At the LDA level, Nb3SnS6 (P6322) shows a density of states within about 0.4 eV of the Fermi energy of 0.345 states/eV per atom. At the HSE level, a Ge dopant on a Sb site (GeSb) in Y₃Sb₂S (P3̄m1) (1 in 8) shows a density of states within about 0.4 eV of the Fermi energy of 0.216 states/eV per atom. At the GGA-PBEsol level, a neutral missing Sc atom (VSc) (site 1 of 3) in Sc₅NO₅ (C2/m) (33-atom cell) shows a density of states within about 0.4 eV of the Fermi energy of 0.198 states/eV per atom. According to HSE, Fe substituting for Mn in L12 MnPt3 (Pm-3m) (1 in 8) (remark: doubtful) has a density of states within about 0.4 eV of the Fermi energy of 0.474 states/eV per atom. At the GGA-PBEsol level, a neutral Nb vacancy (site 4 of 5) in TaNb14Mo (P4/mmm) (32-atom cell) shows a density of states within about 0.4 eV of the Fermi energy of 1.218 states/eV per atom. According to rVV10, a Nb dopant on a Ta site (NbTa) in ZrTaSe₂Te₂ (P3̄m1) (8.33% Nb) (remark: doubtful: the cells may differ in a second way, such as a distortion that only some of them made, so their differences needn't come from the stated change) has a density of states within about 0.4 eV of the Fermi energy of 0.421 states/eV per atom. At the r²SCAN level, a neutral missing In atom (VIn) in Nb₂In (I4/mmm) (27-atom cell) shows a density of states within about 0.4 eV of the Fermi energy of 0.804 states/eV per atom. At the r2SCAN+D3(BJ)-ATM level, a neutral Au vacancy in AuAg5In2 (Pbam) (32-atom cell) shows a density of states within about 0.4 eV of the Fermi energy of 0.286 states/eV per atom. At the r2SCAN+SOC level, a neutral missing C atom (VC) (next to 4 Nb and 2 Ti) in Ti₅Nb₃C₂N₆ (Pm) (32-atom cell) shows a density of states within about 0.4 eV of the Fermi energy of 0.401 states/eV per atom. At the GGA-PBEsol level, a W dopant on a Hf site (WHf) in HfMoN₂ (P6̄m2) (12.5% W) shows a density of states within about 0.4 eV of the Fermi energy of 0.433 states/eV per atom. According to GGA-PBEsol, a neutral Al-on-Co antisite in Sc2CoAl3 (P63/mmc) (36-atom cell) has a density of states within about 0.4 eV of the Fermi energy of 0.742 states/eV per atom. According to PBEsol+D3, CaAs (P6̄2m) has a density of states within about 0.4 eV of the Fermi energy of 0.141 states/eV per atom.